Na2Cu(OH)4 [P2_1/c] was studied in HSE06, where its calculated minimum direct band gap equals 4.17 eV.
Cs2HgCl4 [I4/mmm] was studied in HSE06, where its calculated minimum direct band gap equals 3.88 eV.